Simulation summary

GaAl3N2As2 (P3m1) | SCAN | V/N: 16.2 Å3/atom
monoclinic Te<sub>5</sub>Se<sub>3</sub>O<sub>16</sub> (Pm) | r2SCAN+D3(BJ) | V/N: 15.4 Å3/atom